Crystal, Space group, Case, Functional, Result
CaIrO3 (calcium iridate), R-3, 193Ir Mössbauer parameters, r²SCAN, "δIS (Ir, rel. to Ir metal) -1.05 mm/s"
BaIrZn2, Cmcm, 193Ir Mössbauer spectrum, r²SCAN, "δIS (Ir, rel. to Ir metal) 0.89 mm/s"
nickel iridium antimonide NiIrSb6, C2/m, 193Ir Mössbauer parameters, r2SCAN+rVV10, "δIS (Ir, rel. to Ir metal) -0.34 mm/s"
Ti-V-W-Ir compound TiVWIr, F-43m, 193Ir Mössbauer parameters, r²SCAN, "δIS (Ir, rel. to Ir metal) 1.53 mm/s; nuclear quadrupole splitting of Ir 0.00 mm/s"
sodium thallium iridium oxide Na3Tl3IrO8, R-3m, 193Ir Mössbauer parameters, r²SCAN, "δIS (Ir, rel. to Ir metal) -0.25 mm/s"
yttrium iridium gallium silicide Y3IrGa3Si2, P-62m, 193Ir Mössbauer parameters, r²SCAN, "δIS (Ir, rel. to Ir metal) 0.30 mm/s"
La-Mg-Ir-Pd compound La2Mg4IrPd, Amm2, 193Ir Mössbauer parameters, r²SCAN, "δIS (Ir, rel. to Ir metal) 1.69 mm/s"
Fe4Ir2AlSi, P-4m2, 193Ir Mössbauer spectrum, r²SCAN, "δIS (Ir, rel. to Ir metal) 0.43 mm/s"